Computed values

Q: What does r2SCAN+rVV10 give for EtOH adsorbed on bare IrO$_2$(110) (molecularly adsorbed at 0.83 per nm²) (remark: this method missed its lab check; the thin slab distorts; at best metastable, as a reacted form is lower in r2SCAN+rVV10)?
A: The adsorption energy (negative if bound) is -2.63 eV.

Task: estimate the r2SCAN+rVV10 on rescaled rev-vdW-DF2 geometries result for P migration toward the surface in the Ni-terminated δ-Ni$_2$Si(100) slab (b<a<c axes, P at 1.9 atoms per nm², from the minimum-energy site in the 0–2.15 Å depth range to the minimum-energy site at the surface) (remark: not checked against measurements; a host atom moved far off its site; the highest saddle may be that of a move along the surface; the saddle leads to a state with a displaced host atom; not the effective barrier, as the route passes a lower minimum that would trap the atom).
Answer: transition-state energy relative to the initial state, excluding zero-point energy 0.49 eV

Q: What does r2SCAN+rVV10 give for Si solute at the Ru(0001)∥BLG coincidence-lattice interface (1 solute atom/0.82 nm², supercell matching 13:16 surface cells, rotation θ = 13.9°, ε(graphene) = -1%, -1%) (remark: not checked against measurements; an idealized interface, with no sites tried inside the graphene)?
A: The free-surface segregation energy from a substitutional site in bulk Ru (negative if bound) (solute on the graphene fracture surface) is 4.72 eV.

Task: estimate the rev-vdW-DF2//r2SCAN+rVV10 result for the reaction O(surface) + Br2(g) → 2 Br(surface) + 1/2 O2(g) on initially clean α-Al$_2$O$_3$(1$\bar{1}$02) surface with 1.6 O atoms per nm² each replaced by 2 Br (A = 1.22 nm² per surface cell) (remark: not checked against measurements; a rebuilt layer, which a real surface needn't reach).
Answer: cumulative average reaction energy up to this coverage, starting from zero 0.33 eV

Q: What does PBEsol on HSE06 geometries give for P replacing Si next to La replacing Hf in hafnon (HfSiO$_4$) (charge +1, spin 1/2, about C2v symmetry, nucleus: Si with 4 O at 1.61 to 1.62 Å, 4.18 Å from the atom with the most spin, mean of 2 alike) (remark: not a gapped ground state in this method)?
A: The net spin within the atom's Voronoi cell is -0.001 electrons.

Task: estimate the harmonic transition-state theory on optB88-vdW//rev-vdW-DF2 result for the reaction Rh(EtCp)* → Rh* + (EtCp)* on Rh(100) (remark: the same calculation in rev-vdW-DF2 missed its lab check on barriers; DFT didn't follow the whole path).
Answer: log10 of the forward rate constant in s⁻¹ at 200 °C 1.8, log10 of the forward rate constant in s⁻¹ at 300 °C 3.6, log10 of the forward rate constant in s⁻¹ at 400 °C 4.9 and log10 of the reverse rate coefficient in s⁻¹ per surface site at 300 °C, for unit coverages of the reacting species 1.3

Q: What does LAK on r2SCAN geometries give for cubic ZnS (F-43m) with In/(In+Zn) = 1.56% (4.0×10²⁰ cm⁻³) (non-SOC calculation, ordered array of neutral impurities, host at its undoped r2SCAN lattice constants) (remark: not checked against measurements)?
A: The VBM shift upon doping, with host-core alignment is 0.003 eV, the Bloch character retained by the valence band edge is 99 %, the proportion of the VBM wavefunction residing on In is 0.2 % and the exchange splitting of the valence band maximum (minority minus majority spin) is 0.008 eV.

Task: estimate the HSE result for Sn replacing Ga next to Be replacing Ga in beta-Ga$_2$O$_3$ (charge +1, spin 1/2, on the Ga site with 4 O at a mean 1.84 Å and the Ga site with 6 O at a mean 2.00 Å, about Cs symmetry, nucleus: Ga with 4 O at 1.83 to 1.88 Å, 3.36 Å from the atom with the most spin, mean of 2 alike) (remark: the isotropic part lacks core polarization).
Answer: ⁶⁹Ga isotropic hyperfine coupling -3.13 MHz and anisotropic part (A∥ − a$_{iso}$)/2 of the ⁶⁹Ga hyperfine interaction 0.42 MHz

Task: estimate the harmonic transition-state theory on rev-vdW-DF2 result for SiHCl$_3$* → SiHCl$_2$* + Cl* on a RuSi(110) slab (CsCl type, Ru/Si-terminated) with a preadsorbed Cl coverage of 7.2 nm⁻² (lateral cell area: 0.97 nm²) (remark: this method missed its lab check on clean surfaces' barriers; the surface itself rearranges; the layer rearranges into a higher form than its reference, and a lower one may exist; DFT didn't follow the whole path).
Answer: log10 of the forward rate constant in s⁻¹ at 200 °C -5.5, log10 of the forward rate constant in s⁻¹ at 300 °C -2.6, log10 of the forward rate constant in s⁻¹ at 400 °C -0.5 and log10 of the reactive sticking coefficient at 300 °C, neglecting site blocking by the layer -15.6

Task: estimate the rev-vdW-DF2 result for the band of the antisymmetric N-H stretch of NH2 bonded to Hf (the higher in wavenumber of 2 such; one mode per cell) at the reacting site after the step N-HfCl2(NH2)* + NH3 → N-HfCl(NH2)2* + HCl (earlier: HfCl4 binds at N-H and loses Cl as HCl, then NH3 replaces the grafted group's Cl with NH2, releasing HCl) on β-Si$_3$N$_4$(0001) (NH$_2$: 6.0 nm⁻², NH: 6.0 nm⁻²) (A$_{cell}$ = 1.5 nm²) (remark: not checked against measurements; the product may have lower forms).
Answer: I$_{IR}$ per cell (E ⊥ surface) 0.8 km/mol

Q: What does r2SCAN+rVV10//rev-vdW-DF2 give for SiHCl$_2$ on Me-amd-precovered Co/Si-terminated CoSi(100) (3.2 Me-amd/nm²) (1.56 nm² cell, Me-amd: N,N'-dimethylacetamidinate) (remark: the same calculation in rev-vdW-DF2 missed its lab check on clean surfaces; the layer has a lower arrangement that the search missed; the slab's lower magnetic state isn't used; the clean surface's cell may differ in width)?
A: The adsorption energy penalty vs. the clean surface (positive = weaker binding) is 1.00 eV.

Q: What does HSE06 on r2SCAN geometries give for a Ga atom (bonded to 4 O; 3.33 Å from the defect) at an O vacancy holding one H (charge -1; as H on metal; the missing O was bonded to 1 In, 1 Ga and 2 Zn; nearest metals Ga at 2.0 Å, Zn at 2.1 Å, Zn at 2.1 Å, In at 2.5 Å and Ga at 3.3 Å) in amorphous In-Ga-Zn oxide (In:Ga:Zn = 3:1:2) (remark: such values missed their lab check; a learned potential made the glass; it may ionize in a larger cell; metals trap two of the electrons, and in HSE06 such forms are almost never as stable as charge +1)?
A: The ⁷¹Ga QCC (C_Q) is 8.9 MHz.

Q: What does ωB97M-V//ωB97X-D3(BJ) give for the gas-phase insertion SiCl(CH3)3 + GeH2 → CH3GeH2SiCl(CH3)CH3 (remark: this method missed its lab check on activation energies)?
A: The singlet TS enthalpy relative to isolated reactants (T = 298 K) is 81.1 kJ mol⁻¹.

Task: estimate the HSE result for Mn on Ga's site next to a vacancy of N in wurtzite GaN [P63mc] (charge +3, spin 2, about Cs symmetry, nucleus: Ga with 4 N at 1.92 to 1.99 Å, 3.13 Å from the atom with the most spin, mean of 2 alike) (remark: the sign means little, as η is near 1).
Answer: e²qQ/h for ⁶⁹Ga 15.6 MHz and η 0.91

Task: estimate the DD-RSH-CAM result for Pd replacing Ca in fluorite CaF$_2$ (remark: this charge state isn't settled).
Answer: distance between Pd and its nearest neighbor F in the +4 charge state 1.85 Å, distance of the Pd atom from the lattice site, charge +4 0.01 Å, distance between Pd and its nearest neighbor F in the +2 charge state 1.87 Å, distance of the Pd atom from the lattice site, charge +2 0.00 Å, distance between Pd and its nearest neighbor F in the +1 charge state 2.17 Å and distance of the Pd atom from the lattice site, charge +1 0.01 Å

Task: estimate the DFT-LDA result for aluminum- and gadolinium-doped Pca2_1 Hf$_{0.5}$Zr$_{0.5}$O$_2$ with the two dopants on 6.25% and 6.25% of the cation sites respectively and 3.12% of the O sites vacant for charge compensation (cell relaxed to zero stress, single Hf$_{14}$Zr$_{14}$Al$_2$Gd$_2$O$_{62}$ SQS, all units switched together through Pbcm, oxygen penetrating the cation planes) (remark: not checked against measurements).
Answer: switching barrier E$_b$ 141.0 meV per formula unit, energy offset of the reversed-polarization state from the starting state, without dopant migration 3.9 meV per formula unit and ferroelectric polarization P$_s$ along c, half of the total reversal 2P_s 77.2 μC/cm²

Task: estimate the RPBE//r2SCAN+rVV10 result for the reaction GeH3SiH3(g) + H* → GeH3* + SiH4(g) (exchange with a surface group; the molecule's Ge atom gives one of its own H atoms to the leaving group, and takes the surface's) at a surface Ge atom on H/Ge(110) (lateral cell area of 1.36 nm²) (remark: not checked against measurements).
Answer: adsorption energy before reaction (negative if bound) 0.17 eV, E$_{rxn}$ (separated products vs. separated reactants) -0.07 eV, energy of reaction from isolated reactants to adsorbed products, before any product desorbs 0.01 eV and E$_{des}$ (product) -0.08 eV

Q: What does ωB97X-D3(BJ) give for the reactant complex of the gas-phase insertion WBr5 + GeH2 → W(GeH2Br)Br4 (doublet)?
A: The W–Br distance (bond broken in the reaction) is 2.60 Å, the Mayer bond index of the W-Br bond that the reaction cleaves is 0.65, the W-Ge bond distance (bond that forms during the reaction) is 3.18 Å, the W-Ge Mayer bond order (bond formed by the reaction) is 0.22, the Ge-Br bond distance (bond that forms during the reaction) is 2.49 Å and the Ge-Br Mayer bond order (bond formed by the reaction) is 0.63.

Task: estimate the r2SCAN-D4//ωB97X-D3(BJ) result for the gas-phase dissociation Mg(tBu)2 → Mg(tBu) + tBu (remark: not checked against measurements).
Answer: dissociation energy at 0 K 1.57 eV

Q: What does r2SCAN ΔSCF on r2SCAN+rVV10 geometries give for a surface W atom (bonded to O, H and 10 W; 1.2 Å below the adsorbate-free surface's top heavy atom) beside the adsorbed product of the step MeOH → OMe* + H* (MeOH dissociates at a bond to H) on W(110), with half a layer of O in threefold hollows (2×1) (coverage 0.88 per nm²) (remark: its lab check passed, but had no case like this; the product may have lower forms)?
A: The W 4f7/2 binding energy (referenced to the Fermi level, calibrated to one measured line) is 31.59 eV, the tungsten 4f7/2 core-electron binding energy shift (ΔCEBE) from the same level in the substrate is 0.20 eV, the initial-state W 4f7/2 chemical shift referenced to the substrate signal is 0.33 eV and the relaxation contribution to the W 4f7/2 chemical shift with respect to the substrate peak is -0.13 eV.

Task: estimate the r2SCAN+rVV10 result for the band of the rock of CH3 bonded to Si (mixed with the antisymmetric Si-C stretch of CH3 bonded to Si; the 3rd highest in wavenumber of 3 such; one mode per cell) at the reacting site after the step O-H* + SiMe3(NEt2) → O-SiMe2(NEt2)* + CH4 on OH-terminated amorphous SiO$_2$ (4.1 OH nm⁻²) (A$_{cell}$ = 1.5 nm²) (remark: such values missed their lab check in r2SCAN+rVV10; one small patch, and a learned potential made the glass; the product may have lower forms).
Answer: harmonic frequency 684 cm⁻¹ and harmonic wavenumber ν̃ of the deuterated analogue (D instead of H) 548 cm⁻¹

Q: What does rev-vdW-DF2 give for an ordered monolayer of the phosphonic acid C18H39O3P (R-PO(OH)2 → RPO3H* + ½ H2, R = octadecyl) on bare Ru(0001) substrate (4.54 molecules per square nanometre, with 2 in the computational cell) (remark: this kind of calculation missed its lab check)?
A: The monolayer height, measured from the uncoated surface's highest atom to the molecules' highest atom with H omitted is 20.7 Å.

Task: estimate the RPBE on r2SCAN geometries result for vanadium diffusing by the vacancy mechanism in PtAl$_2$ [Fm$\bar{3}$m, cubic] (Al-site substitutional–vacancy pair, vacancy also on the Al site) (remark: not checked against measurements).
Answer: solute–vacancy binding enthalpy at 0 K (positive when the pair is bound) 0.03 eV

Task: estimate the r2SCAN on r2SCAN+rVV10 geometries result for a Cl atom (bonded to N of the surface) of reacted Cl2 (split into Cl (on Al) and Cl (on N)) on clean (10$\bar{1}$0) surface of AlN (adsorbed at an areal density of 1.08/nm²) (remark: other products may be lower; less sure, as electrons probably drifted into a level that the hole pulls down).
Answer: QTAIM charge of Cl in the presence of the core hole, including the hole's charge 0.28 e and change in adsorbate Bader electron population from the ground state to the core-hole state (overestimates electron transfer) 0.54